Simulation summary

| compound | symmetry | case | functional | band gap of the r2SCAN+U run from which G0W0 starts [eV] |
|---|---|---|---|---|
| Cu₃FeRh₄O₉ | P-6m2, No. 187 | start: r²SCAN+U | DFT (r²SCAN+U) | 0.82 |
| FeMoO₄ | P2/c, No. 13 | start: r²SCAN+U | DFT (r²SCAN+U) | 0.79 |
| Ta₂VO₆ | P4₂/mnm, No. 136 | start: r²SCAN+U | DFT (r²SCAN+U) | 0.72 |
| Li2FeVO4 | I-4m2 | start: r²SCAN+U | DFT (r²SCAN+U) | 0.74 |